Simulation summary

Q: What does r2SCAN give for La5RhAu2 (Pbam, No. 55)?
A: The C11 is 54.4 GPa, the C12 is 39.1 GPa, the C13 is 38.5 GPa, the C22 is 73.4 GPa, the C23 is 42.6 GPa and the C33 is 67.7 GPa.

Q: What does r2SCAN+U give for AgNi2AsO6 (R3, No. 146)?
A: The C15 is 9.7 GPa.

Task: estimate the r2SCAN+rVV10 result for La3PN (P21/m, No. 11).
Answer: C46 -3.2 GPa

Q: What does r2SCAN+rVV10 give for BaZnS2 (Pnma)?
A: The C11 is 60.6 GPa, the C12 is 28.3 GPa, the C13 is 45.3 GPa, the C22 is 90.6 GPa, the C23 is 33.5 GPa and the C33 is 71.4 GPa.

Q: What does r2SCAN give for MgZnAl (Pnma, No. 62)?
A: The C11 is 100 GPa, the C12 is 40.5 GPa, the C13 is 46.4 GPa, the C22 is 131 GPa, the C23 is 35.6 GPa and the C33 is 143 GPa.

Task: estimate the r2SCAN+U result for CsMo(SO4)2 (P-3, No. 147).
Answer: C15 -2.7 GPa

Q: What does r2SCAN give for Ni4AuAl5 (P4/mmm, No. 123)?
A: The C11 is 230 GPa, the C12 is 139 GPa, the C13 is 144 GPa, the C33 is 207 GPa, the C44 is 95.0 GPa and the C66 is 112 GPa.

Q: What does r2SCAN give for NaTm(SeO4)2 (P-1, No. 2)?
A: The C24 is -5.5 GPa, the C25 is 1.3 GPa, the C26 is 10.4 GPa, the C34 is 2.9 GPa, the C35 is 2.7 GPa and the C36 is 11.5 GPa.

Task: estimate the r2SCAN+rVV10 result for C12H15ClN2OS (P-1, No. 2).
Answer: C44 5.2 GPa, C55 6.4 GPa, C66 5.4 GPa, C14 2.8 GPa, C15 -0.1 GPa and C16 -1.6 GPa

Task: estimate the r2SCAN result for Ni2Ge (P-62m, No. 189).
Answer: C11 299 GPa, C12 157 GPa, C13 167 GPa, C33 168 GPa and C44 88.4 GPa

Task: estimate the r2SCAN result for ordered Zr0.5Ti0.5O2 (P2/c, No. 13).
Answer: C46 -2.6 GPa

Task: estimate the r2SCAN result for Ca2LaPd (Cmcm, No. 63).
Answer: C44 8.8 GPa, C55 17.2 GPa and C66 20.2 GPa

Task: estimate the r2SCAN result for Ba2CuScO4 (P4/mmm, No. 123).
Answer: C11 179 GPa, C12 56.0 GPa, C13 49.3 GPa, C33 209 GPa, C44 17.1 GPa and C66 62.1 GPa

Task: estimate the r2SCAN result for Gd2Zr2O7 (C2/m, No. 12).
Answer: C44 16.6 GPa, C55 45.1 GPa, C66 35.5 GPa, C15 -15.9 GPa, C25 30.7 GPa and C35 4.2 GPa

Task: estimate the r2SCAN result for Sc4Rh2Pd3 (P-3m1, No. 164).
Answer: C11 195 GPa, C12 128 GPa, C13 94.1 GPa, C33 181 GPa, C44 36.0 GPa and C14 -22.3 GPa

Task: estimate the r2SCAN result for TaNb6Rh (Amm2, No. 38).
Answer: C11 311 GPa, C12 140 GPa, C13 143 GPa, C22 284 GPa, C23 158 GPa and C33 288 GPa